Calculated properties

ωB97M-V/SMD//B3LYP-D4 gives the aqueous cleavage of the Al-N bond of AlF2(H2O)-NHAl(OH)2(H2O) (a cluster model of AlN) by H3PO4 (3 further explicit waters, etchant at 1 mol/L, a path on which the metal first binds the new group) (remark: this method missed its lab check; rough, as its top isn't a saddle; the metal has fewer neighbors than in many solids, so may react far more easily than its film; the metal may hold too few waters; ωB97M-V's barriers on metals are below measured ones; forms with a further bridge, which can be much lower, were left out) a gas-phase electronic contribution to the activation free energy at 25 °C of 85.4 kJ/mol, a contribution of implicit solvation to the free energy of activation at 25 °C of -9.4 kJ/mol, a vibrational zero-point term in the activation Gibbs energy at T = 25 °C of -14.1 kJ/mol, a thermal enthalpy contribution to ΔG‡ at 25 °C of 3.6 kJ/mol and an entropic contribution (−TΔS‡) to the Gibbs free energy of activation at 25 °C of -9.7 kJ/mol.
ωB97M-V/SMD//B3LYP-D4 predicts that OH⁻-mediated Si–Si scission of SiF3-Si(GeH3)3 (a cluster representing SiGe) in aqueous medium (3 extra explicit H2O, [etchant] = 1 M, associative pathway) (remark: this method missed its lab check) has a gas-phase electronic contribution to the activation free energy at 25 °C of 54.3 kJ/mol, a contribution of implicit solvation to the free energy of activation at 25 °C of -5.0 kJ/mol, a vibrational zero-point term in the activation Gibbs energy at T = 25 °C of -3.7 kJ/mol, a thermal enthalpy contribution to ΔG‡ at 25 °C of -2.2 kJ/mol and an entropic contribution (−TΔS‡) to the Gibbs free energy of activation at 25 °C of 5.6 kJ/mol.
ωB97M-V/SMD//B3LYP-D4 predicts that rupture of the Si–N linkage of Si(CH3)(OH)2-NHSiH3 (a molecular model of SiCN) on attack by HF together with HCl in water (reactants plus 3 explicit H2O, preformed etchant complex conc. 1 M, associative mechanism) (remark: this method missed its lab check; ωB97M-V's Si-N barriers are far below those from measured etch rates) has a gas-phase electronic contribution to the activation free energy at 25 °C of 56.5 kJ/mol, a contribution of implicit solvation to the free energy of activation at 25 °C of -34.0 kJ/mol, a vibrational zero-point term in the activation Gibbs energy at T = 25 °C of -1.7 kJ/mol, a thermal enthalpy contribution to ΔG‡ at 25 °C of -2.3 kJ/mol and an entropic contribution (−TΔS‡) to the Gibbs free energy of activation at 25 °C of 4.7 kJ/mol.
ωB97M-V/SMD//B3LYP-D4 gives aqueous Zr-O scission with H3PO4 as the etching species (Zr(OH)3-OZr(OH)3 cluster for ZrO2) (4 added explicit waters, c(etchant) = 1 mol/L, via initial addition of the new group to the metal) (remark: this method missed its lab check; a lower path may exist; the metal has fewer neighbors than in many solids, so may react far more easily than its film; the metal may hold too few waters; ωB97M-V's barriers on metals are below measured ones; forms with a further bridge, which can be much lower, were left out) a gas-phase electronic contribution to the activation free energy at 25 °C of 153.5 kJ/mol, a contribution of implicit solvation to the free energy of activation at 25 °C of -100.7 kJ/mol, a vibrational zero-point term in the activation Gibbs energy at T = 25 °C of 2.9 kJ/mol, a thermal enthalpy contribution to ΔG‡ at 25 °C of -3.1 kJ/mol and an entropic contribution (−TΔS‡) to the Gibbs free energy of activation at 25 °C of 6.4 kJ/mol.
ωB97M-V/SMD//B3LYP-D4 predicts that the aqueous oxidation of the Si-Si bond of Si(OH)3-SiH2OH (a cluster model of silicon) by H2O2 (3 further explicit waters, etchant at 1 mol/L, multistep oxidation) (remark: this method missed its lab check) has a gas-phase electronic contribution to the activation free energy at 25 °C of -12.6 kJ/mol, a contribution of implicit solvation to the free energy of activation at 25 °C of 43.3 kJ/mol, a vibrational zero-point term in the activation Gibbs energy at T = 25 °C of 9.4 kJ/mol, a thermal enthalpy contribution to ΔG‡ at 25 °C of -3.0 kJ/mol and an entropic contribution (−TΔS‡) to the Gibbs free energy of activation at 25 °C of 59.4 kJ/mol.
ωB97M-V/SMD//B3LYP-D4 gives the aqueous oxidation of the Si-Si bond of Si(AsH2)(SiH3)(OH)-SiH3 (a cluster model of silicon with arsenic) by H2O2 (stepwise oxidation mechanism, 3 additional explicit waters, etchant concentration 1 mol/L) (remark: this method missed its lab check) a gas-phase electronic contribution to the activation free energy at 25 °C of -10.0 kJ/mol, a contribution of implicit solvation to the free energy of activation at 25 °C of 49.4 kJ/mol, a vibrational zero-point term in the activation Gibbs energy at T = 25 °C of -0.3 kJ/mol and a thermal enthalpy contribution to ΔG‡ at 25 °C of 0.4 kJ/mol.
ωB97M-V/SMD//B3LYP-D4 gives the aqueous reaction Ti(OH)3-OSi(OH)3 + HF (Ti–O cleavage, Ti silicate cluster model) (3 added explicit waters, c(etchant) = 1 mol/L, via initial addition of the new group to the metal) (remark: this method missed its lab check; the metal has fewer neighbors than in many solids, so may react far more easily than its film; the metal may hold too few waters; ωB97M-V's barriers on metals are below measured ones; forms with a further bridge, which can be much lower, were left out) a gas-phase electronic contribution to the activation free energy at 25 °C of 65.4 kJ/mol, a contribution of implicit solvation to the free energy of activation at 25 °C of -19.3 kJ/mol, a vibrational zero-point term in the activation Gibbs energy at T = 25 °C of -5.0 kJ/mol, a thermal enthalpy contribution to ΔG‡ at 25 °C of -5.2 kJ/mol and an entropic contribution (−TΔS‡) to the Gibbs free energy of activation at 25 °C of 9.8 kJ/mol.
ωB97M-V/SMD//B3LYP-D4 predicts that the aqueous wet-etch step in which water breaks the Si-Br bond of the post-halogen-etch silicon model cluster Si(SiH3)3-Br (no added explicit water, 1 mol L⁻¹ etchant, direct reaction path bypassing any adduct) (remark: this method missed its lab check; rough, as its top isn't a saddle) has a gas-phase electronic contribution to the activation free energy at 25 °C of 274.5 kJ/mol, a contribution of implicit solvation to the free energy of activation at 25 °C of -204.3 kJ/mol, a vibrational zero-point term in the activation Gibbs energy at T = 25 °C of 10.2 kJ/mol, a thermal enthalpy contribution to ΔG‡ at 25 °C of -1.9 kJ/mol and an entropic contribution (−TΔS‡) to the Gibbs free energy of activation at 25 °C of 24.9 kJ/mol.
ωB97M-V/SMD//B3LYP-D4 gives Si–O bond breaking by H2O in aqueous solution for Si(C6H5)(OH)2–OSiH3, a cluster model of a low-k dielectric film or silane monolayer (associative pathway in pure water, 3 extra explicit H2O) (remark: this method missed its lab check) a gas-phase electronic contribution to the activation free energy at 25 °C of 46.5 kJ/mol, a contribution of implicit solvation to the free energy of activation at 25 °C of -11.8 kJ/mol, a vibrational zero-point term in the activation Gibbs energy at T = 25 °C of 1.0 kJ/mol, a thermal enthalpy contribution to ΔG‡ at 25 °C of -4.4 kJ/mol and an entropic contribution (−TΔS‡) to the Gibbs free energy of activation at 25 °C of 56.1 kJ/mol.
ωB97M-V/SMD//B3LYP-D4 gives Si–N bond cleavage in Si(NHSiH3)(NH2)2-NHSiH3 (a silicon nitride cluster model) by OH⁻ with N(CH3)4⁺ in aqueous solution (reactants plus 3 explicit H2O, preformed etchant complex conc. 1 M, associative mechanism) (remark: this method missed its lab check; ωB97M-V's Si-N barriers are far below those from measured etch rates) a gas-phase electronic contribution to the activation free energy at 25 °C of -38.9 kJ/mol, a contribution of implicit solvation to the free energy of activation at 25 °C of 21.5 kJ/mol, a vibrational zero-point term in the activation Gibbs energy at T = 25 °C of 9.3 kJ/mol, a thermal enthalpy contribution to ΔG‡ at 25 °C of -4.1 kJ/mol and an entropic contribution (−TΔS‡) to the Gibbs free energy of activation at 25 °C of 66.3 kJ/mol.
ωB97M-V/SMD//B3LYP-D4 predicts that the aqueous oxidation of the Si-Si bond of SiH2F-SiH3 (a cluster model of silicon) by H2O2 with HF (3 further explicit waters, etchant at 1 mol/L, its parts already together, one-step oxidation) (remark: this method missed its lab check) has a gas-phase electronic contribution to the activation free energy at 25 °C of 60.7 kJ/mol, a contribution of implicit solvation to the free energy of activation at 25 °C of -34.2 kJ/mol, a vibrational zero-point term in the activation Gibbs energy at T = 25 °C of 1.3 kJ/mol, a thermal enthalpy contribution to ΔG‡ at 25 °C of 0.3 kJ/mol and an entropic contribution (−TΔS‡) to the Gibbs free energy of activation at 25 °C of 48.4 kJ/mol.
ωB97M-V/SMD//B3LYP-D4 gives the SiF3-N(SiH3)2 + H3PO4 reaction in water (Si–N bond breaking, silicon nitride cluster model) (no additional explicit H2O molecules, 1 mol/L etchant, associative route) (remark: this method missed its lab check; ωB97M-V's Si-N barriers are far below those from measured etch rates) a gas-phase electronic contribution to the activation free energy at 25 °C of -20.6 kJ/mol, a contribution of implicit solvation to the free energy of activation at 25 °C of 15.1 kJ/mol, a vibrational zero-point term in the activation Gibbs energy at T = 25 °C of -3.6 kJ/mol, a thermal enthalpy contribution to ΔG‡ at 25 °C of -0.5 kJ/mol and an entropic contribution (−TΔS‡) to the Gibbs free energy of activation at 25 °C of 53.8 kJ/mol.